HSEsol run on 1T-TiTe2 (P-3m1), Bi substituting for Ti, 1 in 9 finished: density of states within about 0.4 eV of the Fermi level = 0.249 states/eV per atom
DFT-HSE06 run on (11-20) MnRhAs surface (P63mc), thickness t = 4.0 Å finished: work function = 4.3 eV
PET-OMat-S (machine-learned potential) run on WReSe3S, atomically thin sheet (remark: doubtful: the cell and its end members may not have kept one structure) finished: energy of mixing from WReS4 and WReSe4 as such sheets = 2.255 meV/atom
DFT-r2SCAN run on YZnGa5 (P4/mmm), neutral Y interstitial, 28-atom cell, from the pure elements finished: formation energy = -2.8 eV